{"formula": "Ta3N5 with an amorphous structure", "case": "one triplet O2 molecule, at rest in the lowest-energy site of one cell, centered 2.32 Å from the nearest atom of the pristine glass, shortest contact O–Ta 2.23 Å", "xc": "r2SCAN+rVV10", "remark": "a learned potential made the glass; bonds of the glass change; the search can miss sites where the gas takes an electron or reacts; for the intact gas, which may also react with the glass; the gas is partly an ion, which semilocal DFT favours; some of the gas's spin passes to the glass", "highest harmonic frequency of the guest (host atoms fixed) [cm⁻¹]": 1030, "harmonic vibrational frequency of the guest's 2nd highest mode with the glass atoms frozen [cm⁻¹]": 590, "rigid-host harmonic frequency ω of guest mode 3 (in descending order of frequency) [cm⁻¹]": 370, "4th highest guest harmonic frequency in the frozen-host approximation [cm⁻¹]": 320, "5th highest guest harmonic frequency in the frozen-host approximation [cm⁻¹]": 210, "6th highest guest harmonic frequency in the frozen-host approximation [cm⁻¹]": 160}
{"formula": "amorphous GeSe", "case": "one H2O molecule, at one cell's lowest site, centred 3.1 Å from the nearest atom of the undisturbed glass, closest contact O to Ge 3.01 Å, at rest", "xc": "r2SCAN+rVV10", "remark": "a learned potential made the glass", "highest harmonic frequency of the guest (host atoms fixed) [cm⁻¹]": 3790, "harmonic vibrational frequency of the guest's 2nd highest mode with the glass atoms frozen [cm⁻¹]": 3680, "rigid-host harmonic frequency ω of guest mode 3 (in descending order of frequency) [cm⁻¹]": 1580, "4th highest guest harmonic frequency in the frozen-host approximation [cm⁻¹]": 370, "5th highest guest harmonic frequency in the frozen-host approximation [cm⁻¹]": 310, "6th highest guest harmonic frequency in the frozen-host approximation [cm⁻¹]": 160}